DFT results

amorphous InGaZnO4 with a low mass density of 5.24 g cm⁻³, O atom (neighbours Ga at 1.80 Å (which has 4 O), Zn at 1.92 Å (4 O), In at 2.16 Å (5 O); 3.18 Å from the defect) at an O vacancy holding one H (charge +1; as H on metal; the missing O was bonded to 2 In, 1 Ga and 1 Zn; nearest metals Ga at 1.8 Å, Zn at 2.0 Å, In at 2.5 Å, In at 3.1 Å and In at 3.7 Å) by r²SCAN (remark: such values missed their lab check; a learned potential made the glass) -> ¹⁷O quadrupole coupling constant (C_Q) -2.73 MHz, asymmetry parameter η of the electric field gradient tensor 0.76